DFT results

Task: estimate the PBEsol on rescaled r2SCAN geometries result for O trapped at a vacancy of Ti in tetragonal Ti<sub>2</sub>CN in I4<sub>1</sub>/amd, #141 (remark: not checked against measurements; the lowest interstitial has a host atom off its site, which may take a high barrier to reach; in the undisturbed crystal it would dissolve less, bind to vacancies much more strongly and perhaps move faster).
Answer: base-10 logarithm of the number of vacancies per host atom needed to bind half of the oxygen atoms at 100 °C -57.8, base-10 logarithm of the number of vacancies per host atom needed to bind half of the oxygen atoms at 400 °C -32.0 and base-10 logarithm of the number of vacancies per host atom needed to bind half of the oxygen atoms at 800 °C -20.1